First-principles data

According to r²SCAN+rVV10, HfCl₄ on the GaN(0001) surface with three Cl atoms per four top-layer Ga (molecular adsorbate, areal density 0.95 nm⁻²) (remark: the slab has an unscreened polarization field; a bond of the surface opens) has a min. d(Hf–Cl), adsorbate Hf to surface Cl of 2.64 Å, a min. d(Cl–Ga), adsorbate Cl to surface Ga of 2.22 Å and a largest change in hafnium-chlorine bond length on adsorption of 0.340 Å.